Task: estimate the r2SCAN+rVV10 result for the reaction Si-O + HF → Si-F + H-O of one molecule with one Si-O bond in amorphous SiOCN with 11% H (modelled as Si40O40N18C10H14) (at one 1.65 Å bond picked for a low transition state, with the attacked Si bonded to 1 O, 2 N and 1 C, and the leaving O to 2 Si at an angle of 121° to the bond, in the product) (remark: the glass is a bond-switching model).
Answer: leaving-group distance d(Si–O_lg) at the attacked Si 3.69 Å, separation between the Si under attack and the incoming molecule's F 1.61 Å, F–H distance (F from the molecule, H the transferred atom) 1.83 Å and distance between the leaving O and the transferred H 0.96 Å

Q: What does r2SCAN+rVV10 give for the reaction Si-O + NH3 → Si-NH2 + H-O of one molecule with one Si-O bond in organosilica glass (SiCOH) with Si:CH3 = 3:1 (model composition Si30C10O55H30) (at one 1.63 Å bond picked for a low product, with the attacked Si bonded to 3 O and 1 C, and the leaving O to 2 Si at an angle of 151° to the bond, in the product) (remark: the glass is a bond-switching model)?
A: The leaving-group distance d(Si–O_lg) at the attacked Si is 3.94 Å, the separation between the Si under attack and the incoming molecule's N is 1.73 Å, the N–H distance (N from the molecule, H the transferred atom) is 1.76 Å and the distance between the leaving O and the transferred H is 1.00 Å.

Task: estimate the r2SCAN+rVV10 result for the reaction Si-O + H2O → Si-OH + H-O of one molecule with one Si-O bond in Na2Si2O5 glass (at one 1.57 Å bond picked for a low transition state, with the attacked Si bonded to 4 O, and the leaving O to 1 Si and 3 Na at angles of 119°, 119° and 120° to the bond, with the molecule beside it, before it reacts) (remark: a learned potential made the glass; other bonds change too).
Answer: leaving-group distance d(Si–O_lg) at the attacked Si 1.56 Å, separation between the Si under attack and the incoming molecule's O 3.42 Å, O–H distance (O from the molecule, H the transferred atom) 0.97 Å and distance between the leaving O and the transferred H 3.17 Å

Q: What does r2SCAN+rVV10 give for the reaction Si-O + NH3 → Si-NH2 + H-O of one molecule with one Si-O bond in BPSG with an atomic ratio B:P:Si = 3:2:14 (modeled as Si28B6P4O75) (at one 1.63 Å bond picked for a low transition state, with the attacked Si bonded to 4 O, and the leaving O to 1 P and 1 Si at an angle of 151° to the bond, in the product) (remark: the glass is a bond-switching model)?
A: The leaving-group distance d(Si–O_lg) at the attacked Si is 3.22 Å, the separation between the Si under attack and the incoming molecule's N is 1.74 Å, the N–H distance (N from the molecule, H the transferred atom) is 1.51 Å and the distance between the leaving O and the transferred H is 1.06 Å.

Task: estimate the r2SCAN+rVV10 result for the reaction Si-O + H2O → Si-OH + H-O of one molecule with one Si-O bond in a-SiO2 (1 OH per 6 Si, Si36O75H6 supercell) (reaction product at one 1.63 Å bond chosen for a low-energy saddle point, where the attacked Si had 4 O neighbours and the leaving O had 2 Si, its other bond lying at 138° to this one) (remark: the glass is a bond-switching model).
Answer: leaving-group distance d(Si–O_lg) at the attacked Si 2.63 Å, separation between the Si under attack and the incoming molecule's O 1.65 Å, O–H distance (O from the molecule, H the transferred atom) 1.65 Å and distance between the leaving O and the transferred H 0.98 Å

Q: What does r2SCAN+rVV10 give for the reaction Si-O + HF → Si-F + H-O of one molecule with one Si-O bond in Si4O5N2 glass (in the product formed at one typical bond 1.61 Å long, which had 2 O and 2 N around the attacked silicon and 2 Si around the outgoing oxygen at 167° to the bond) (remark: a learned potential made the glass)?
A: The leaving-group distance d(Si–O_lg) at the attacked Si is 2.61 Å, the separation between the Si under attack and the incoming molecule's F is 1.60 Å, the F–H distance (F from the molecule, H the transferred atom) is 3.82 Å and the distance between the leaving O and the transferred H is 0.97 Å.

Task: estimate the r2SCAN+rVV10 result for the reaction Si-O + H2O → Si-OH + H-O of one molecule with one Si-O bond in amorphous Si2N2O (at one 1.63 Å bond picked for a low transition state, with the attacked Si bonded to 3 O and 1 N, and the leaving O to 2 Si at an angle of 122° to the bond, in the product) (remark: a learned potential made the glass; the attacked bond doesn't fully break).
Answer: leaving-group distance d(Si–O_lg) at the attacked Si 1.93 Å, separation between the Si under attack and the incoming molecule's O 1.67 Å, O–H distance (O from the molecule, H the transferred atom) 2.12 Å and distance between the leaving O and the transferred H 0.99 Å

Task: estimate the r2SCAN+rVV10 result for the reaction Si-O + H2O → Si-OH + H-O of one molecule with one Si-O bond in HfSiO4 glass (at one 1.65 Å bond picked for a low transition state, with the attacked Si bonded to 4 O, and the leaving O to 1 Si and 2 Hf at angles of 102° and 127° to the bond, at the transition state) (remark: a learned potential made the glass; other bonds change too; the highest of 2 saddles; the attacked bond doesn't fully break; a higher saddle may lie on the way).
Answer: leaving-group distance d(Si–O_lg) at the attacked Si 1.76 Å, separation between the Si under attack and the incoming molecule's O 2.37 Å, O–H distance (O from the molecule, H the transferred atom) 2.29 Å and distance between the leaving O and the transferred H 1.01 Å

Q: What does r2SCAN+rVV10 give for the reaction Si-O + H2 → Si-H + H-O of one molecule with one Si-O bond in Si27C18O45H54 model of organosilicate glass (SiCOH) with a methyl-to-silicon ratio of 2:3 (at one 1.63 Å bond picked for a low product, with the attacked Si bonded to 3 O and 1 C, and the leaving O to 2 Si at an angle of 140° to the bond, with the molecule beside it, before it reacts) (remark: the glass is a bond-switching model)?
A: The leaving-group distance d(Si–O_lg) at the attacked Si is 1.63 Å, the internuclear distance r between the target silicon and the molecule's hydrogen atom that attacks it is 4.32 Å, the r(attacking H···transferred H) is 0.75 Å and the distance between the leaving O and the transferred H is 4.89 Å.

Q: What does r2SCAN+rVV10 give for the reaction Si-O + H2O → Si-OH + H-O of one molecule with one Si-O bond in La2Si2O7 glass (at one 1.61 Å bond picked for a low transition state, with the attacked Si bonded to 4 O, and the leaving O to 1 Si and 2 La at angles of 115° and 144° to the bond, with the molecule beside it, before it reacts) (remark: a learned potential made the glass; other bonds change too)?
A: The leaving-group distance d(Si–O_lg) at the attacked Si is 1.60 Å, the separation between the Si under attack and the incoming molecule's O is 3.01 Å, the O–H distance (O from the molecule, H the transferred atom) is 1.02 Å and the distance between the leaving O and the transferred H is 1.55 Å.

Task: estimate the r2SCAN+rVV10 result for the reaction Si-O + H2S → Si-SH + H-O of one molecule with one Si-O bond in SiO2 glass (in the pre-reactive complex for attack at Si in 4-fold O coordination, at a typical 1.62 Å bond to a leaving O that links 2 Si at an angle of 128°) (remark: a learned potential made the glass).
Answer: leaving-group distance d(Si–O_lg) at the attacked Si 1.62 Å, separation between the Si under attack and the incoming molecule's S 3.70 Å, S–H distance (S from the molecule, H the transferred atom) 1.33 Å and distance between the leaving O and the transferred H 1.92 Å

Q: What does r2SCAN+rVV10 give for the reaction Si-O + H2O → Si-OH + H-O of one molecule with one Si-O bond in amorphous SiOₓ with x = 1.75 (modelled as Si40O70) (at one 1.62 Å bond picked as typical, with the attacked Si bonded to 4 O, and the leaving O to 2 Si at an angle of 127° to the bond, with the molecule beside it, before it reacts) (remark: the glass is a bond-switching model)?
A: The leaving-group distance d(Si–O_lg) at the attacked Si is 1.62 Å, the separation between the Si under attack and the incoming molecule's O is 5.18 Å, the O–H distance (O from the molecule, H the transferred atom) is 0.97 Å and the distance between the leaving O and the transferred H is 3.59 Å.

Task: estimate the r2SCAN+rVV10 result for the reaction Si-O + HF → Si-F + H-O of one molecule with one Si-O bond in SiOₓ glass (x = 1.5, simulated as Si44O66) (in the product state after cleavage of one typical Si–O bond (length 1.64 Å, Si–O–Si angle 124°, Si center bound to 4 O, departing O to 2 Si)) (remark: the glass is a bond-switching model).
Answer: leaving-group distance d(Si–O_lg) at the attacked Si 3.99 Å, separation between the Si under attack and the incoming molecule's F 1.61 Å, F–H distance (F from the molecule, H the transferred atom) 2.03 Å and distance between the leaving O and the transferred H 0.96 Å

Q: What does r2SCAN+rVV10 give for the reaction Si-O + NH3 → Si-NH2 + H-O of one molecule with one Si-O bond in fluorosilicate glass (SiOF) with 7% F (modelled as Si36F8O68) (at one 1.62 Å bond picked as typical, with the attacked Si bonded to 4 O, and the leaving O to 2 Si at an angle of 141° to the bond, in the product) (remark: the glass is a bond-switching model)?
A: The leaving-group distance d(Si–O_lg) at the attacked Si is 3.36 Å, the separation between the Si under attack and the incoming molecule's N is 1.72 Å, the N–H distance (N from the molecule, H the transferred atom) is 1.71 Å and the distance between the leaving O and the transferred H is 1.00 Å.

Q: What does r2SCAN+rVV10 give for the reaction Si-O + HF → Si-F + H-O of one molecule with one Si-O bond in organosilicate glass (SiCOH) with CH2 as a quarter of its bridges (modelled as Si32C16O48H32) (at one 1.62 Å bond picked for a low transition state, with the attacked Si bonded to 3 O and 1 C, and the leaving O to 2 Si at an angle of 127° to the bond, in the product) (remark: the glass is a bond-switching model; the attacked bond doesn't fully break)?
A: The leaving-group distance d(Si–O_lg) at the attacked Si is 1.78 Å, the separation between the Si under attack and the incoming molecule's F is 1.71 Å, the F–H distance (F from the molecule, H the transferred atom) is 2.08 Å and the distance between the leaving O and the transferred H is 1.00 Å.

Q: What does r2SCAN+rVV10 give for the reaction Si-O + H2O → Si-OH + H-O of one molecule with one Si-O bond in MgSiO3 glass (at one 1.71 Å bond picked for a low product, with the attacked Si bonded to 4 O, and the leaving O to 2 Si and 1 Mg at angles of 112° and 112° to the bond, in the product) (remark: a learned potential made the glass; other bonds change too)?
A: The leaving-group distance d(Si–O_lg) at the attacked Si is 3.45 Å, the separation between the Si under attack and the incoming molecule's O is 1.68 Å, the O–H distance (O from the molecule, H the transferred atom) is 3.55 Å and the distance between the leaving O and the transferred H is 0.97 Å.